At the r2SCAN + spin-orbit coupling level, K3Tl2AgCl6 (C2/m) shows a spin-orbit-induced spin splitting in the valence band of 0.00 meV, a spin-splitting parameter α of the valence band of 0.00 eV Å, a spin splitting of the conduction band of 0.00 meV and a CB spin-splitting coefficient α of 0.00 eV Å.

At the r2SCAN + spin-orbit coupling level, KLiTiO$_3$ (Cmcm, orthorhombic) shows a spin-orbit-induced spin splitting in the valence band of 0.00 meV, a spin-splitting parameter α of the valence band of 0.00 eV Å, a spin splitting of the conduction band of 0.00 meV and a CB spin-splitting coefficient α of 0.00 eV Å.

According to r2SCAN + spin-orbit coupling, C$_7$H$_{17}$Cl$_3$NOTa (P$\bar{1}$, triclinic) has a spin-orbit-induced spin splitting in the valence band of 0.00 meV, a spin-splitting parameter α of the valence band of 0.00 eV Å, a spin splitting of the conduction band of 0.00 meV and a CB spin-splitting coefficient α of 0.00 eV Å.

At the r2SCAN + spin-orbit coupling level, tungsten disulfide (P$\bar{6}$m2, hexagonal) shows a spin-orbit-induced spin splitting in the valence band of 0.00 meV and a spin splitting of the conduction band of 42 meV.

According to r2SCAN + spin-orbit coupling, Cs$_3$K$_2$CuP$_2$ (R$\bar{3}$m, rhombohedral) has a spin-orbit-induced spin splitting in the valence band of 0.00 meV, a spin-splitting parameter α of the valence band of 0.00 eV Å, a spin splitting of the conduction band of 0.00 meV and a CB spin-splitting coefficient α of 0.00 eV Å.

According to r2SCAN + spin-orbit coupling, C$_5$H$_{10}$N$_{10}$O$_2$ (P$\bar{1}$, triclinic) has a spin-orbit-induced spin splitting in the valence band of 0.00 meV, a spin-splitting parameter α of the valence band of 0.00 eV Å, a spin splitting of the conduction band of 0.00 meV and a CB spin-splitting coefficient α of 0.00 eV Å.

At the r2SCAN + spin-orbit coupling level, monocalcium aluminate (P2$_1$/m, monoclinic) shows a spin-orbit-induced spin splitting in the valence band of 0.00 meV, a spin-splitting parameter α of the valence band of 0.00 eV Å, a spin splitting of the conduction band of 0.00 meV and a CB spin-splitting coefficient α of 0.00 eV Å.

According to r2SCAN + spin-orbit coupling, Cs$_2$InP (Amm2, orthorhombic) has a spin-orbit-induced spin splitting in the valence band of 38 meV, a spin splitting of the conduction band of 15 meV and a CB spin-splitting coefficient α of 0.18 eV Å.

At the r2SCAN + spin-orbit coupling level, Sc2GeTe4 (C2/m) shows a spin-orbit-induced spin splitting in the valence band of 0.00 meV, a spin-splitting parameter α of the valence band of 0.00 eV Å, a spin splitting of the conduction band of 0.00 meV and a CB spin-splitting coefficient α of 0.00 eV Å.

According to r2SCAN + spin-orbit coupling, SrCuSbS3 (Pbam) has a spin-orbit-induced spin splitting in the valence band of 0.00 meV, a spin-splitting parameter α of the valence band of 0.00 eV Å, a spin splitting of the conduction band of 0.00 meV and a CB spin-splitting coefficient α of 0.00 eV Å.

At the r2SCAN + spin-orbit coupling level, Rb$_2$CaCeS$_4$ (P2/m, monoclinic) shows a spin-orbit-induced spin splitting in the valence band of 0.00 meV, a spin-splitting parameter α of the valence band of 0.00 eV Å, a spin splitting of the conduction band of 0.00 meV and a CB spin-splitting coefficient α of 0.00 eV Å.

At the r2SCAN + spin-orbit coupling level, Ca$_2$BiH (P4/nmm, tetragonal) shows a spin-orbit-induced spin splitting in the valence band of 0.00 meV, a spin-splitting parameter α of the valence band of 0.00 eV Å, a spin splitting of the conduction band of 0.00 meV and a CB spin-splitting coefficient α of 0.00 eV Å.

At the r2SCAN + spin-orbit coupling level, Li$_3$Rh$_3$GeO$_8$ (R$\bar{3}$m, rhombohedral) shows a spin-orbit-induced spin splitting in the valence band of 0.00 meV, a spin-splitting parameter α of the valence band of 0.00 eV Å, a spin splitting of the conduction band of 0.00 meV and a CB spin-splitting coefficient α of 0.00 eV Å.

According to r2SCAN + spin-orbit coupling, potassium ditellurite (P2$_1$/c, monoclinic) has a spin-orbit-induced spin splitting in the valence band of 0.00 meV, a spin-splitting parameter α of the valence band of 0.00 eV Å, a spin splitting of the conduction band of 0.00 meV and a CB spin-splitting coefficient α of 0.00 eV Å.

According to r2SCAN + spin-orbit coupling, Au$_2$InGaO$_6$ (C2/c, monoclinic) has a spin-orbit-induced spin splitting in the valence band of 0.00 meV, a spin-splitting parameter α of the valence band of 0.00 eV Å, a spin splitting of the conduction band of 0.00 meV and a CB spin-splitting coefficient α of 0.00 eV Å.

According to r2SCAN + spin-orbit coupling, Br₄Cs₂S₂U (C2/m) has a spin-orbit-induced spin splitting in the valence band of 0.00 meV, a spin-splitting parameter α of the valence band of 0.00 eV Å, a spin splitting of the conduction band of 0.00 meV and a CB spin-splitting coefficient α of 0.00 eV Å.

According to r2SCAN + spin-orbit coupling, BaMgZn$_2$Br$_8$ (P$\bar{3}$, trigonal) has a spin-orbit-induced spin splitting in the valence band of 0.00 meV, a spin-splitting parameter α of the valence band of 0.00 eV Å, a spin splitting of the conduction band of 0.00 meV and a CB spin-splitting coefficient α of 0.00 eV Å.

At the r2SCAN + spin-orbit coupling level, potassium stannate trihydrate (R$\bar{3}$, rhombohedral) shows a spin-orbit-induced spin splitting in the valence band of 0.00 meV, a spin-splitting parameter α of the valence band of 0.00 eV Å, a spin splitting of the conduction band of 0.00 meV and a CB spin-splitting coefficient α of 0.00 eV Å.

At the r2SCAN + spin-orbit coupling level, C$_4$H$_{14}$Cl$_4$N$_2$Sn (P2$_1$/c, monoclinic) shows a spin-orbit-induced spin splitting in the valence band of 0.00 meV, a spin-splitting parameter α of the valence band of 0.00 eV Å, a spin splitting of the conduction band of 0.00 meV and a CB spin-splitting coefficient α of 0.00 eV Å.

At the r2SCAN + spin-orbit coupling level, Cs$_3$AuH$_4$ (Imm2, orthorhombic) shows a spin-orbit-induced spin splitting in the valence band of 6 meV, a spin splitting of the conduction band of 8 meV and a CB spin-splitting coefficient α of 0.29 eV Å.

At the r2SCAN + spin-orbit coupling level, C$_{28}$H$_{24}$N$_2$S$_2$ (P$\bar{1}$, triclinic) shows a spin-orbit-induced spin splitting in the valence band of 0.00 meV, a spin-splitting parameter α of the valence band of 0.00 eV Å, a spin splitting of the conduction band of 0.00 meV and a CB spin-splitting coefficient α of 0.00 eV Å.

At the r2SCAN + spin-orbit coupling level, AgHg2Br5 (Cm) shows a spin-orbit-induced spin splitting in the valence band of 7 meV, a spin-splitting parameter α of the valence band of 0.11 eV Å and a spin splitting of the conduction band of 0.00 meV.

At the r2SCAN + spin-orbit coupling level, Sr4GaON3 (Pbca) shows a spin-orbit-induced spin splitting in the valence band of 0.00 meV, a spin-splitting parameter α of the valence band of 0.00 eV Å, a spin splitting of the conduction band of 0.00 meV and a CB spin-splitting coefficient α of 0.00 eV Å.

At the r2SCAN + spin-orbit coupling level, YInSe$_2$ (R$\bar{3}$m, rhombohedral) shows a spin-orbit-induced spin splitting in the valence band of 0.00 meV, a spin-splitting parameter α of the valence band of 0.00 eV Å, a spin splitting of the conduction band of 0.00 meV and a CB spin-splitting coefficient α of 0.00 eV Å.